| compound | symmetry | system | method | result |
|---|---|---|---|---|
| europium lithium oxide (EuLiO₂) | R3̄m | - | SevenNet-l3i5 (machine-learned potential) | elastic stiffness coefficient c11 131.8 GPa; elastic stiffness coefficient c12 50.24 GPa; elastic stiffness coefficient c13 32.52 GPa; elastic stiffness coefficient c33 165.4 GPa; elastic stiffness coefficient c44 -2.19 GPa |
| HgZnSeTe | R3m | -2% biaxial strain in the (10-10) plane | HSE06 | calculated VBM–CBM gap 0.56 eV |